PBEsol predicts that a neutral Ge-site vacancy (V_Ge) (site 1 of 2) in monoclinic Ge2Si3C3 in Pm (32-atom cell) has a density of states within about 0.4 eV of the Fermi level of 0.148 states/eV per atom.

PBEsol predicts that substitutional Mo on the Nb site (Mo_Nb) (next to 1 C and 4 N) in trigonal AlNbCN in P3m1 (1 in 12) has a density of states within about 0.4 eV of the Fermi level of 0.180 states/eV per atom.

LDA predicts that substitutional Zr on the Hf site (Zr_Hf) in tetragonal ordered Hf0.5Ti0.5Al in P4/mmm (1 in 8) has a density of states within about 0.4 eV of the Fermi level of 0.825 states/eV per atom.

PBEsol gives a neutral Mo-site vacancy (V_Mo) in tetragonal Ti4MoCu3 in P4/mmm (32-atom cell) a density of states within about 0.4 eV of the Fermi level of 1.139 states/eV per atom, a spin polarisation near the Fermi level of 2.70 %, a net spin moment of the cell of 6.079 μB and a largest spin moment on one atom of 0.512 μB.